DFT results

| Compound | Case | Method | Remark | E$_{seg}$ relative to a substitutional site in bulk Mo (negative if bound) [eV] |
|---|---|---|---|---|
| F at the Σ13 (431)[-111] symmetric tilt grain boundary in bcc Mo | most stable interstitial site, one solute atom per 1.01 nm² | DFT-r2SCAN | this method missed its lab check | -2.42 |